w-aluminum nitride, V_N–Y_Al pair, charge 0, spin 1/2, about Cs symmetry, nucleus: Al with 3 N at 1.87 to 1.92 Å, 2.93 Å from the atom with the most spin by r²SCAN on HSE06 geometries => aluminum-27 nuclear quadrupole coupling eQV_zz/h 7.28 MHz, integrated spin magnetization in the atom's Voronoi volume 0.251 electrons
alpha-alumina (#167), Mg_Al–Mg_Al pair, charge +1, spin 3/2, about C1 symmetry, nucleus: Al with 6 O at 1.83 to 2.01 Å, 1.83 Å from the atom with the most spin, mean of 2 alike by DD-PBE0 on HSE06 geometries (remark: the ground state is unsure) => aluminum-27 nuclear quadrupole coupling eQV_zz/h 3.30 MHz, integrated spin magnetization in the atom's Voronoi volume -0.009 electrons